| formula | case | method | remark | exit angle of the reflected Ar (from the normal) [degrees] | scattering angle of the reflected Ar (from its incident direction) [degrees] |
|---|---|---|---|---|---|
| SiO2 α-quartz (0001) with 9.7 Q2 (geminal) silanols per nm² | one impact of a neutral 50 eV Ar atom, incident along the normal, aimed at a point 0.1 Å from the highest Si atom, on a line that passes 1.36 Å from O at the top and 1.42 Å from O 0.2 Å below the top, slab at 0 K | r2SCAN molecular dynamics | not checked against measurements; one trajectory, not a mean | 30 | 150 |